Calculated properties

Calculations on Mn₃FeSi₄ (R3) with r2SCAN yield a magnetic moment per atom of 0.90 μB/atom.
With r2SCAN, we obtain for Sc₄PdGa₂Al (R-3m) a V_zz(Pd) of 2.56 ×10²¹ V/m², a quadrupole asymmetry parameter for palladium of 0.00, a Pd NQCC (absolute value) of 40.8 MHz, a highest zero-field quadrupole resonance frequency of the Pd nuclei of 12.3 MHz, a V_zz(Ga) of 0.21 ×10²¹ V/m² and a quadrupole asymmetry parameter for gallium of 0.00.
With r2SCAN, we obtain for Zr₂Cu₂Sn (P4/mbm) a Zr 4d electron count per atom (filled states) of 3.1, a centroid of the occupied Zr 4d PDOS (E_F = 0) of -2.09 eV, a Cu 3d electron count per atom (filled states) of 9.6, a centroid of the occupied Cu 3d PDOS (E_F = 0) of -3.67 eV, a Sn 5s electron count per atom (filled states) of 1.4 and a centroid of the occupied Sn 5s PDOS (E_F = 0) of -8.35 eV.
Calculations on Rb4Ag3NpBr12 (Im-3m) with r2SCAN+U yield a magnetic moment per atom of 0.00 μB/atom.
Calculations on CaNiPd (Imma) with r2SCAN yield a Ni NQCC (absolute value) of 8.85 MHz, a highest zero-field quadrupole resonance frequency of the Ni nuclei of 4.70 MHz, a V_zz(Pd) of -12.4 ×10²¹ V/m², a quadrupole asymmetry parameter for palladium of 0.34, a Pd NQCC (absolute value) of 197 MHz and a highest zero-field quadrupole resonance frequency of the Pd nuclei of 57.9 MHz.
With r2SCAN+U, we obtain for K3Ca2PuO6 (C2/m) a depth of the opposite-spin VBM below the overall VBM of 0.78 eV and a fully spin-polarised energy range at the bottom of the conduction band of 0.41 eV.
Calculations on CrNiIr6 (P4/mmm) with r2SCAN yield an average QTAIM charge of Cr of 1.15 e, an average QTAIM charge of Ni of 0.42 e and an average QTAIM charge of Ir of -0.26 e.
Calculations on Hf₃Ni₂PtZn₃ (P-62m) with r2SCAN yield a minimum nickel–zinc bond distance d_min of 2.53 Å, a minimum platinum–zinc bond distance d_min of 2.56 Å and a minimum hafnium–nickel bond distance d_min of 2.71 Å.
Calculations on KOsCl₂F₆ (Pmmn) with r2SCAN+rVV10 yield an effective mass of electrons along the crystallographic b axis of 26 m_e.
With r2SCAN, we obtain for Sc₂NiIr (P4/mmm) an interband part of Im ε(ω) at a photon energy of 0.5 eV of 44, an interband part of Im ε(ω) at a photon energy of 0.75 eV of 49, an interband part of Im ε(ω) at a photon energy of 1 eV of 37, an interband part of Im ε(ω) at a photon energy of 1.25 eV of 26, an interband part of Im ε(ω) at a photon energy of 1.5 eV of 15 and an interband part of Im ε(ω) at a photon energy of 2 eV of 8.6.
Calculations on Ca₃Ni₃Si₂ (Pnma) with r2SCAN yield an interband part of Im ε(ω) at a photon energy of 0.5 eV of 60, an interband part of Im ε(ω) at a photon energy of 0.75 eV of 54, an interband part of Im ε(ω) at a photon energy of 1 eV of 29, an interband part of Im ε(ω) at a photon energy of 1.25 eV of 23, an interband part of Im ε(ω) at a photon energy of 1.5 eV of 19 and an interband part of Im ε(ω) at a photon energy of 2 eV of 11.
Calculations on Hf₃Zr₂Sn (Cmmm) with r2SCAN yield an average volume of hafnium atoms by Bader partitioning of 21.7 Å3, an average volume of zirconium atoms by Bader partitioning of 19.5 Å3 and an average volume of tin atoms by Bader partitioning of 29.6 Å3.
Calculations on KNiAsO₄·H₂O (Pmn2₁) with r2SCAN+U yield an effective mass of holes in the a direction of 2.7 m_e and a c-axis hole effective mass of 31 m_e.
With r2SCAN, we obtain for La5Al2Bi (I4/mcm) a La 5d electron count per atom (filled states) of 2.2, a centroid of the occupied La 5d PDOS (E_F = 0) of -1.32 eV, a La 4f electron count per atom (filled states) of 0.1, a centroid of the occupied La 4f PDOS (E_F = 0) of -0.99 eV, an Al 3p electron count per atom (filled states) of 2.1 and a centroid of the occupied Al 3p PDOS (E_F = 0) of -1.20 eV.
Calculations on Rb₃NaCu₂P₂ (Pm) with r2SCAN+rVV10 yield a volume per atom of 26.7 Å^3/atom.
Calculations on Nb₂CoB₂ (Immm) with r2SCAN yield a plasma energy ħω_p of 3.06 eV, a square root of the mean-square Fermi velocity of 3.01 ×10⁵ m/s, a product of resistivity and mean free path of 17.1 ×10⁻¹⁶ Ω m², a minimum plasma frequency of 2.52 eV, a largest principal value of ω_p of 3.64 eV and a ρ × λ (best axis) of 12.8 ×10⁻¹⁶ Ω m².
Calculations on Sr₄GaP₄ (P4₂/nmc) with r2SCAN+rVV10 yield an absorption cross section per unit volume of a small sphere in water from 400 to 700 nm of 7.1 μm²/μm³ and an absorption cross section per unit volume of a small sphere in water from 700 to 1350 nm of 7.1 μm²/μm³.
With r2SCAN, we obtain for Sc₆CO₃N₂ (C2/m) a K_0 of 192 GPa.
Calculations on Y₄CuTe₃ (Cmmm) with r2SCAN+rVV10 yield a ρλ along the worst axis of 33.5 ×10⁻¹⁶ Ω m².
With r2SCAN, we obtain for ScPdAu (I4mm) a reflectance at 450 nm of 40 %, a reflectance at 550 nm of 37 %, a reflectance at 633 nm of 26 % and a reflectance at 650 nm of 27 %.
With r2SCAN+U shifted to the HSE06 gap, we obtain for Mg30ZnNiO32 (P4/mmm) a threshold energy for direct absorption of 1 per micrometer of 5.99 eV, a computed blueshift of the absorption onset from the bandgap of 0.32 eV, a threshold energy for direct absorption of 10 per micrometer of 6.84 eV, an optical absorption coefficient for vertical transitions at a wavelength of 589 nm of 0.00 per μm and an ideal solar cell efficiency for a 0.5 μm thick absorber with direct absorption only of 0.0 %.
With r2SCAN, we obtain for KRhSeS (R3m) an energy separation ΔE to the next valence band of 0.27 eV.
With r2SCAN shifted to the HSE06 gap, we obtain for Tl₂CdNp₃O₁₂ (C2/m) a static index of refraction (electronic only) of 2.05, a high-frequency relative permittivity of 4.21, a refractive index at a wavelength of 589 nm of 2.12, a birefringence in the long-wavelength limit of 0.029, a Δn at 589 nm of 0.062 and an Abbe number of 19.
Calculations on FeCo₂NiN (P4/mmm) with r2SCAN yield a Fe 3d electron count per atom (filled states) of 6.5, a centroid of the occupied Fe 3d PDOS (E_F = 0) of -3.43 eV, a Co 3d electron count per atom (filled states) of 7.7, a centroid of the occupied Co 3d PDOS (E_F = 0) of -2.58 eV, a Ni 3d electron count per atom (filled states) of 8.8 and a centroid of the occupied Ni 3d PDOS (E_F = 0) of -1.98 eV.